First-principles data

AlGa [P-6m2, #187]
functional: v2-sregTM
density of states within about 0.2 eV of the Fermi energy: 0.420 states/eV per atom

Ge2NbSc2Zr [P-4m2, #115]
functional: hybrid DFT (HSE06)
density of states within about 0.2 eV of the Fermi energy: 0.524 states/eV per atom
Voigt–Reuss–Hill shear modulus: 57.70 GPa
Young's modulus E in the Hill approximation: 147.3 GPa
elastic stiffness coefficient c11: 148.5 GPa
elastic stiffness coefficient c12: 105.5 GPa
elastic stiffness coefficient c13: 63.20 GPa

AgAl2Co4Cu [Cmmm, #65], biaxially strained by +3% in the (001) plane
functional: DFT-PBEsol
density of states within about 0.2 eV of the Fermi energy: 1.260 states/eV per atom
spin polarization near E_F: -74.65 %
largest on-site spin moment: 1.159 Bohr magnetons
ΔE vs. the undeformed cell: 14.63 meV/atom
direction-averaged in-plane stress σ_ip (positive for tension): 6.430 GPa

HgIn4SeTe2 [P2/m, #10], pressure: 1 GPa
functional: optPBE-vdW
density of states within about 0.2 eV of the Fermi energy: 0.402 states/eV per atom

Ta3W2V [P4/mmm]
functional: HSE03
density of states within about 0.2 eV of the Fermi energy: 0.936 states/eV per atom

Pd2NiSi6 [P-3m1]
functional: rSCAN
density of states within about 0.2 eV of the Fermi energy: 0.309 states/eV per atom

Mg3PtGa3Ge2 [P-62m]
functional: r2SCAN-L
density of states within about 0.2 eV of the Fermi energy: 0.170 states/eV per atom

rock-salt LaO, biaxially strained by +1.5% in the (001) plane
functional: DFT (LDA)
density of states within about 0.2 eV of the Fermi energy: 0.538 states/eV per atom
average electron speed at the Fermi level: 6.622 10⁵ m/s
free-carrier plasma energy averaged over all directions: 6.404 eV
ab-plane unscreened plasma frequency: 6.366 eV
ħω_p,c: 6.478 eV
direction-averaged resistivity scaling figure of merit (ρ_0λ): 8.835 10⁻¹⁶ Ω m²